Calculated properties

With r²SCAN, we obtain for Bi substituting for Se in 2H-NbSe2 in P63/mmc (1 in 36) (remark: doubtful: the cells may differ in a second way, such as a distortion that only some of them made, so their differences needn't come from the stated change) an electronic density of states near the Fermi level (within about 0.4 eV) of 0.650 states/eV per atom.